AgCuZnGeTe4 [I-4] | MACE-MPA-0 (machine-learned potential) | ΔEf: -0.2 eV atom⁻¹
Au2CdSnS3Se [Cm] | WC (remark: doubtful: it includes the strain energy of another functional's geometry) | ΔEf: -0.2 eV atom⁻¹
RbCs2Bi [Fm-3m] | r²SCAN+D3(BJ) | ΔEf: -0.5 eV atom⁻¹
Hg3ZnS4 [I-42m] | PBEsol | ΔEf: -0.4 eV atom⁻¹
In2PbGeTe2 [Cm] | rVV10 | ΔEf: -0.1 eV atom⁻¹
PbHgSTe [Cm] | PET-MAD-S 1.6 (machine-learned potential) | ΔEf: -0.3 eV atom⁻¹
GaAl3SbAs3 [R3m] | HSE06 (remark: doubtful: it includes the strain energy of another functional's geometry) | ΔEf: -0.5 eV atom⁻¹
ScTiB4 [P6/mmm], 2/2 superlattice | PET-OMAD-S (machine-learned potential) | ΔEf: -1.0 eV atom⁻¹
C2GeSi7 [R3m] | PBEsol | ΔEf: 0.3 eV atom⁻¹
ScInN2 [Amm2] | optB88-vdW (remark: doubtful: it includes the strain energy of another functional's geometry) | ΔEf: -1.0 eV atom⁻¹
BaSr2TiSn2O9 [P3m1] | PBEsol | ΔEf: -2.6 eV atom⁻¹
BaLa2Co [R3m] | BEEF-vdW | ΔEf: 0.0 eV atom⁻¹
Ge4S7Te [R3m] | optB88-vdW (remark: doubtful: it includes the strain energy of another functional's geometry) | ΔEf: -0.2 eV atom⁻¹
Mg4Ag3In [P4/mmm] | LDA (remark: doubtful: it includes the strain energy of another functional's geometry) | ΔEf: -0.2 eV atom⁻¹
ZnSbS3 [C2/m] | optB86b-vdW (remark: doubtful: it includes the strain energy of another functional's geometry) | ΔEf: -0.3 eV atom⁻¹
IrCoZnGa [F-43m] | r²SCAN | ΔEf: -0.2 eV atom⁻¹
Hf3InB [Pm-3m] | r²SCAN | ΔEf: -0.4 eV atom⁻¹
AgSn4 [Ccce] | LDA | ΔEf: 0.0 eV atom⁻¹
InTiPt6 [P4/mmm] | LDA | ΔEf: -0.7 eV atom⁻¹
CaPdPtGa2 [I-4m2] | LDA | ΔEf: -0.8 eV atom⁻¹
TaRu5 [Cmmm] | HSE06 | ΔEf: -0.1 eV atom⁻¹
TaNbPt4Al6 [I4/mmm] | rev-vdW-DF2 | ΔEf: -0.7 eV atom⁻¹
IrIn2 [Fm-3m] | SCAN | ΔEf: -0.3 eV atom⁻¹
AgIn2SnBi [P3m1] | r²SCAN | ΔEf: 0.1 eV atom⁻¹